rhombohedral Fe5Co4Si (R-3m, rhombohedral) / DFT-r2SCAN / heat of formation -0.26 eV/atom
Ho2ScRu2Si3 (C2/m) / DFT-r2SCAN / heat of formation -0.93 eV/atom
orthorhombic HgSi6O12 (Cmc21, orthorhombic) / DFT-r2SCAN / heat of formation -2.84 eV/atom
CsY3Hf2Zr2N8 (R-3m) / r²SCAN+rVV10 / heat of formation -1.87 eV/atom